DFT results

DFT-r2SCAN gives a Zn atom (bonded to 4 O; 3.96 Å from the defect) at an O vacancy holding two H (charge +2; as one H on metal and a hydroxyl; the missing O was bonded to 1 Ga and 3 Zn; nearest metals Ga at 1.8 Å, Zn at 1.9 Å, Zn at 2.5 Å, Ga at 3.2 Å and Zn at 3.2 Å) in amorphous Ga-Zn oxide (Ga:Zn = 1:5) (remark: not checked against measurements; a learned potential made the glass; without the cell's charged background, about 0.2 eV higher per unit of positive charge; with the core hole its sign may differ) a Zn 1s XPS binding energy shift (initial-state approximation) referenced to the mean of all Zn sites in the defect-free film of 0.08 eV and a Zn 1s BE shift (initial state only, same atom, defective minus pristine) of -0.04 eV.